Computed values

Compound & Space group & Functional & Mean Hf–neighbor distance (9 nearest neighbors) [Å] \\
\hline
Ga2TiHfSb2 & Imma & r²SCAN & 2.906 \\